amorphous gallium-zinc oxide (2:1 Ga:Zn), Ga atom (bonded to 4 O; 3.93 Å from the defect) at interstitial H (charge -1; as H on metal; nearest metals Ga at 1.5 Å, Zn at 2.2 Å, Ga at 2.7 Å, Ga at 3.2 Å and Zn at 3.7 Å)
functional: r²SCAN
remark: not checked against measurements; a learned potential made the glass; usually not the lowest form at this charge; without the cell's charged background, about 0.2 eV higher per unit of positive charge; with the core hole its sign may differ
initial-state Ga 1s binding-energy shift (relative to its element's mean in the defect-free film): -0.41 eV
initial-state Ga 1s binding-energy shift (relative to the same atom without the defect): -0.12 eV